Calculations on CsSiBO₄ (Pna2₁) with r2SCAN0 yield a computed Eg^dir of 8.32 eV, a volumetric mass density of 4.22 g/cm³ and a ΔE vs. competing phases of 16 meV/atom.
With r²SCAN, we obtain for RbSb(BO₃)₂ (R-3m) an elastic shear modulus of 38 GPa and an E-modulus of 96 GPa.